Simulation summary

crystal	space group	case	functional	remark	overall reaction energy per atom removed [eV]
bulk solid phase of AlF3	R-3c	etch reaction AlF3(s) + H(Me2amd)(g) → AlF2(Me2amd)(g) + HF(g) (Me2amd = N,N'-dimethylacetamidinate)	ωB97M-V//r²SCAN+rVV10	only r2SCAN+rVV10 has a lab check's verdict	2.86
bare amorphous Al2O3	-	reaction Al* + 3 HCl(g) + TMEDA(g) → Al vacancy holding 3 H + AlCl3(TMEDA)(g) (TMEDA = tetramethylethylenediamine) at a top Al atom (originally bonded to 3 O), 1.11 nm² cell	HSE06-D3(BJ)//r²SCAN+rVV10	not checked against measurements; one patch of a glass that a learned potential made	-3.86
bulk solid phase of ZrF4	C2/c	etch reaction ZrF4(s) + 4 C2H6(g) → Zr(C2H5)4(g) + 4 HF(g)	ωB97M-V//r²SCAN+rVV10	only r2SCAN+rVV10 has a lab check's verdict	12.81